Simulation summary

We ran DFT-HSE06 on tetragonal AgBaAsS4 (I-4, No. 82) and found that its lattice parameter along the a axis is 7.126 Å, its c is 8.572 Å, its ρ_calc is 3.421 g/cm^3 and its average nearest-neighbor distance ⟨dNN⟩ is 2.358 Å.

We ran DFT-r2SCAN on Ti3NbMn4 (Pmmm) and found that its ρ_calc is 7.121 g/cm^3 and its average nearest-neighbor distance ⟨dNN⟩ is 2.566 Å.